VASP (PBEsol) run on Zn-doped GaP (4×10¹⁴ cm⁻³) under +0.15% strain (remark: the next with an even envelope) finished: level spacing ΔE (ground to next level) = 7.35 meV
VASP (r2SCAN) run on strained Si:Ga ([Ga] = 5×10¹⁶ cm⁻³, ε = +0.27%) (remark: the next with an even envelope) finished: level spacing ΔE (ground to next level) = 19.7 meV